Calculated properties

[vdW-DF-cx] caesium hexafluoroosmate(V) (R3̄, No. 148): maximum local spin moment = 2.166 Bohr magnetons